Computed values

Within PBE, the (100) surface of Sc4YN5 (space group C2/m) (9.4 Å film) is found to have a valence band maximum below the vacuum level of 3.77 eV. Within PBEsol, the (11-20) AlGaO₃ surface (space group R3c) (slab thickness = 7.3 Å) is found to have a specific surface energy of 1.78 J/m². Within PBE, the (110) CsCl-type RuSi surface (space group Pm-3m) (slab thickness = 6.2 Å) is found to have an electron work function of 4.86 eV. A 2D form of As₂Se₃ (space group P2₁/c) (layer count 1) was studied in PBE+D3(BJ), where its ΔHf equals 0.05 eV/atom. Within r²SCAN+rVV10, W4TeS3Se4 (space group Pm) is found to have a cell volume per atom of 20.5 Å^3/atom. Within LDA, the (111) cubic BaCl₂ surface (slab thickness = 8.5 Å) is found to have an EA of 2.23 eV. Within PBE, ScAg₂ (space group I4/mmm) is found to have an electronic DOS in a window of about ±0.2 eV centered on the Fermi energy of 0.419 states/eV per atom and a mean carrier speed at the Fermi energy of 5.032 10⁵ m/s. Cs3OCl (space group P63/mmc) was studied in LDA, where its calculated energy band gap equals 2.05 eV. Within SevenNet-0 (machine-learned potential), the (11-20) WC-type MoP surface (slab thickness = 4.9 Å) is found to have a specific surface energy of 1.54 J/m². Within PBE, the (001) Mn surface (space group Fm-3m) (slab thickness = 14.0 Å) (remark: doubtful) is found to have a specific surface energy of 3.42 J/m². Within PET-OMat-S (machine-learned potential), the (110) AgPdAl₂ surface (space group Fm-3m) (slab thickness = 11.1 Å) is found to have a specific surface energy of 0.73 J/m². Within PET-MAD-S 1.6 (machine-learned potential), Cu₁₂Sn₂SiGe (space group Fmm2) is found to have a shear sound speed (polycrystalline) of 2.225 km/s and a ΘD (elastic) of 316.0 K. A 2D form of Sb₄Se₃Te₃ (space group Pm) (2-layer) was studied in LDA (remark: doubtful), where its valence band maximum below the vacuum level equals 4.74 eV. Within WC, the (110) K₂ClBr surface (space group P4/mmm) (slab thickness = 13.1 Å) is found to have a valence band maximum below the vacuum level of 6.12 eV. Te substituting for As in a sheet of As (under +2% of biaxial strain in its plane, 1 in 32) was studied in PBEsol (remark: doubtful: it includes the strain energy of another functional's geometry), where its substitutional energy equals 0.78 eV. A neutral S vacancy (site 2 of 2) in Ga2Se2S (space group P1) (30-atom cell, from the pure elements) was studied in PET-OMAD-S (machine-learned potential), where its E_form equals 2.72 eV.